1. Mg2CuInSe4 in Cm: HSE12s calculated band gap 1.26 eV
2. sphalerite (ZnS), +3% uniaxial strain parallel to [110]: DFT-r2SCAN mean κ_lat (T = 300 K) 30.86 W m⁻¹ K⁻¹ [expt.: unstrained ZnS (F-43m): thermal conductivity 27.2 W/(m K) (298 K, multispectral-grade CVD)]
3. In2PtAg in P4/mmm: DFT-PBEsol direction-averaged resistivity scaling figure of merit (ρ0λ) 12.00 10⁻¹⁶ Ω m², basal-plane ρλ 12.60 10⁻¹⁶ Ω m², ρλ figure of merit for c-axis transport 10.96 10⁻¹⁶ Ω m², νH 0.433
4. CaCu5Si in P4/mmm: DFT-r2SCAN formation energy 0.15 eV per atom